When Sc on Hf's site next to Zr on Hf's site in monoclinic HfO2 (space group P21/c) (charge 0, spin 1/2, about C1 symmetry, nucleus: O with 2 Hf at 2.02 to 2.11 Å and 1 Sc at 2.06 Å, 2.77 Å from the atom with the most spin) is calculated with r2SCAN on HSE06 geometries, the ¹⁷O quadrupolar coupling constant C_Q is 0.91 MHz and the spin density integrated over the atom's Voronoi cell is 0.056 electrons.